tetragonal LuAg4 (I4/m)
functional: HSE03
calculated E_g: 0.00 eV

Co2RuNiCu3 (Fmm2), I4mm order with 0% unlike pairs
functional: MACE-MPA-0 (machine-learned potential)
ΔE relative to the Amm2 configuration: -15.42 meV per atom

monoclinic NaTiSe4 (P21/c), +2% (010) biaxial strain
functional: PBEsol
remark: without LO-TO splitting
top zone-centre optical mode: 328 1/cm

tetragonal FrLiHgS2 (I-4m2)
functional: HSE06
formation energy from the elements: -0.94 eV atom⁻¹